The Cl–B complex (Cl$_{\mathrm{C}}$–B$_{\mathrm{C}}$) in 4H-SiC (P6$_{3}$mc) (lowest-energy structure taken separately for each charge) was studied in DD-r2SCAN (remark: not checked against measurements), where its relaxation volume (charge +2, Fermi level at the valence band top) equals 15.0 Å³, its relaxation volume (charge +2, Fermi level at the conduction band bottom) equals 15.9 Å³, its slope of the formation energy with tensile biaxial strain in the (001) plane (charge +2, Fermi level at the valence band top) equals -485 meV/%, its slope of the formation energy with tensile strain under uniaxial stress along [100] (charge +2, Fermi level at the valence band top, minimum over orientations) equals -195 meV/% and its slope of the formation energy with tensile strain under uniaxial stress along [100] (charge +2, Fermi level at the valence band top, maximum over orientations) equals -191 meV/%.

Within DFT (r2SCAN), a Fe interstitial defect (Fe$_{\mathrm{i}}$) in theta-Al$_{2}$O$_{3}$ (in the most stable geometry along its diffusion pathway) (remark: a rival form or path lies close; not checked against measurements) is found to have a relaxation volume (charge +3, Fermi level at the valence band top) of 16.4 Å³ and a relaxation volume (charge +3, Fermi level at the conduction band bottom) of 38.0 Å³.